When gaseous HfF3(CO) (name: carbonyltrifluorohafnium) is calculated with ωB97M-V//ωB97X-D3(BJ) (remark: not checked against measurements), the adiabatic IP is 7.18 eV.
When the reaction MoF6 → MoF5* + F* at a full inhibitor layer of bis(dimethylamino)dimethylsilane (bound by SiMe2(NMe2)2 → SiC4H12N* + C2H6N*; 1.3 per nm²), less one molecule per cell, on bare W(110) (1.48 nm² cell, gas at 10 Pa) is calculated with transition-state theory on optB88-vdW//r2SCAN+rVV10 (remark: not checked against measurements; from a constrained structure, not a true saddle; with estimated vibrations), the log10 of net reaction events per site per second at 250 °C, disregarding competing reactions is 4.2, the log10 of net reaction events per site per second at 400 °C, disregarding competing reactions is 4.1 and the log10 of net reaction events per site per second at 550 °C, disregarding competing reactions is 4.1.
When an ordered monolayer of the phosphonic acid C8H19O3P (R-PO(OH)2 → RPO3H* + H*, R = octyl, H* on a surface anion) on bare anatase TiO2(101) (3.45 molecules per nm², 2 per cell) is calculated with rev-vdW-DF2 (remark: this kind of calculation missed its lab check), the SAM thickness (uncoated surface's top atom to molecules' top atom, H atoms excluded) is 9.0 Å.
We ran DFT-LDA on a 4-layer stack of BN in Ab Ba Ac Ca stacking (sites lettered from the bottom, anions in capitals) (remark: not checked against measurements) and found that its Δz between the facing atomic planes of layers 1 and 2 (bottom layer = 1) is 3.248 Å, its Δz between the facing atomic planes of layers 2 and 3 (bottom layer = 1) is 3.229 Å and its Δz between the facing atomic planes of layers 3 and 4 (bottom layer = 1) is 3.253 Å.